Calculated properties

Within DFT (PBEsol), C-site vanadium in 4H-SiC (4H phase, k site of the C sublattice, net charge +3, off-center relaxation of V to a vacancy–interstitial-type geometry) (remark: from a small supercell, whose images affect the defect strongly) is found to have a distance from V to C (the 3 nearest C among the neighbors of V and of its starting site) of 1.99 Å, a stretching force constant between V and C (the 3 nearest C among the neighbors of V and of its starting site) of 10.4 eV/Å², a distance from V to Si (the 3 nearest Si among the neighbors of V and of its starting site) of 2.27 Å, a stretching force constant between V and Si (the 3 nearest Si among the neighbors of V and of its starting site) of 12.7 eV/Å², a distance from V to Si (the 4th to 6th nearest Si among the neighbors of V and of its starting site) of 2.50 Å and a stretching force constant between V and Si (the 4th to 6th nearest Si among the neighbors of V and of its starting site) of 6.8 eV/Å².
Within DFT (PBEsol), V on C's site in C (Fd-3m) (charge +1, V relaxed off the site) (remark: from a small supercell, whose images affect the defect strongly) is found to have a distance from V to C (the 3 nearest C among the neighbors of V and of its starting site) of 1.75 Å, a stretching force constant between V and C (the 3 nearest C among the neighbors of V and of its starting site) of 32.1 eV/Å², a distance from V to C (the 4th nearest C among the neighbors of V and of its starting site) of 2.08 Å and a stretching force constant between V and C (the 4th nearest C among the neighbors of V and of its starting site) of 8.3 eV/Å².